DFT results

According to r²SCAN+rVV10, WCl<sub>5</sub> on defective single-layer MoS<sub>2</sub> (unsupported), with 1 in 16 S sites of the top S layer vacant (adsorbed without dissociation, 0.72/nm²) (remark: at best metastable, as a reacted form is lower in r2SCAN+rVV10) has a shortest W_ads–S_surf bond distance of 3.14 angstrom and a largest W-Cl bond length change upon adsorption of 0.033 angstrom.